First-principles data

a-InGaZnO₄ (cooling rate 3 K/ps), Ga atom (bonded to 4 O; 2.14 Å from the defect) at an O vacancy (charge 0; the missing O was bonded to 1 In, 1 Ga and 1 Zn; nearest metals In at 1.7 Å, Zn at 2.0 Å, Ga at 2.1 Å, Zn at 2.8 Å and Ga at 3.1 Å)
functional: r²SCAN
remark: not checked against measurements; a learned potential made the glass; it may ionize in a larger cell; with the core hole its sign may differ
initial-state Ga 1s binding energy relative to the average for gallium in the defect-free film: 0.22 eV
initial-state chemical shift of the Ga 1s XPS binding energy from the same atom's defect-free value: 0.02 eV